Q: What does r²SCAN+rVV10 give for a free-standing ZrO$_2$ slab (parent phase: monoclinic P21/c, orientation: (100), cation layers: 6) (under -3% biaxial strain, clean surfaces) (remark: not checked against measurements)?
A: The average Bader charge on the cations of cation plane 1, counting inwards from the surface (mean of the two sides) is 2.59 e, the average Bader charge on the cations of cation plane 2, counting inwards from the surface (mean of the two sides) is 2.66 e and the average Bader charge on the cations of cation plane 3, counting inwards from the surface (mean of the two sides) is 2.67 e.

Q: What does r²SCAN+rVV10 give for a free-standing (100) film of 3 cation layers cut from polar orthorhombic (Pmn21) HfO2 (indexed on a 3.4 × 5.1 × 3.8 Å cell, bare) (remark: not checked against measurements; it may have no barrier to the lower form; only metastable)?
A: The average Bader charge on the cations of cation plane 1, counting inwards from the surface (mean of the two sides) is 2.57 e and the average Bader charge on the cations of cation plane 2, counting inwards from the surface (mean of the two sides) is 2.64 e.

Q: What does r²SCAN+rVV10 give for a free-standing Hf$_{0.5}$Zr$_{0.5}$O$_2$ slab (parent phase: monoclinic P21/c, orientation: (010), cation layers: 7) (Hf/Zr/Hf/Zr plane sequence, bare faces) (remark: not checked against measurements)?
A: The average Bader charge on the cations of cation plane 1, counting inwards from the surface (mean of the two sides) is 2.62 e, the average Bader charge on the cations of cation plane 2, counting inwards from the surface (mean of the two sides) is 2.65 e, the average Bader charge on the cations of cation plane 3, counting inwards from the surface (mean of the two sides) is 2.66 e and the average Bader charge on the cations of cation plane 4, counting inwards from the surface (mean of the two sides) is 2.66 e.